{"formula": "rutile GeO2", "sg": "P42/mnm", "case": "vanadium (V, which isn't a vacancy) on Ge's site, in its lowest form at each charge", "xc": "DD-r2SCAN", "remark": "the supercell may bias an open shell's anisotropy; not checked against measurements", "minimum principal component of the elastic dipole tensor for q = 0 (positive = expansive) [eV]": 1.2, "second-largest principal component of the elastic dipole tensor for charge state 0 (positive if the defect expands the lattice) [eV]": 2.6, "elastic dipole tensor, max. principal value (q = 0, > 0 for expansion) [eV]": 5.3}
{"formula": "β-Si3N4", "sg": "P63/m", "case": "Hf_Si–B_Si, ground-state structure at each charge state q", "xc": "DD-r2SCAN", "remark": "not checked against measurements", "minimum eigenvalue of the elastic dipole tensor P(q = -1), electron chemical potential at the VBM (positive for a defect that expands the host) [eV]": 0.5, "median eigenvalue of P_ij for q = -1 and E_F = E_v (positive = lattice expansion) [eV]": 12.0, "largest principal value of the elastic dipole tensor in charge state -1 with the Fermi level at the VBM (positive for lattice expansion) [eV]": 13.0}